{"compound": "Li2HfN2", "space_group": "P-3m1, No. 164", "method": "r2SCAN meta-GGA", "hole effective mass in the heaviest direction [m_0]": 3.217, "separation ΔE between the top valence band and the next lower band at the hole band edge [eV]": 0.00}
{"compound": "LiNbN2", "space_group": "P63/mmc, No. 194", "method": "r2SCAN meta-GGA", "hole effective mass in the heaviest direction [m_0]": 0.99, "DOS effective mass m_d* for holes [m_0]": 2.87, "separation ΔE between the top valence band and the next lower band at the hole band edge [eV]": 1.26, "minimum energy spacing between the highest and second-highest valence bands near the band edge [eV]": 1.04, "limited density-of-states mass m_de for electrons [m_0]": 1.24}